First-principles data

Pca2_1 Hf0.5Zr0.5O2 (001) slab in vacuum (2 cation layers), alternately stacked Hf and Zr planes, polar direction parallel to c, bare faces designated by the polarization of the bulk-truncated slab
functional: one-shot HSE06 on r²SCAN+rVV10 orbitals and geometries
remark: not checked against measurements
parent-crystal ΔE vs. bulk monoclinic (P21/c): 66.7 meV per cation

unsupported 6-cation-layer ZrO2 (100) slab cleaved from the centrosymmetric orthorhombic Pbcn phase, 5.0 × 5.6 × 5.2 Å cell setting, bare surfaces, lateral lattice parameters relaxed, areas from the unrelaxed slab
functional: r²SCAN+rVV10
remark: not checked against measurements
parent-crystal ΔE vs. bulk monoclinic (P21/c): 142.5 meV per cation

Pca2_1 HfO2 (001) slab in vacuum (6 cation layers), polar direction [001], 1×2 periodicity, adsorbed F⁻ (positive face) and F substituting for lattice O (negative face), each at 1 per 52 Å² cell
functional: one-shot HSE06 on r²SCAN+rVV10 orbitals and geometries
remark: not checked against measurements
parent-crystal ΔE vs. bulk monoclinic (P21/c): 71.9 meV per cation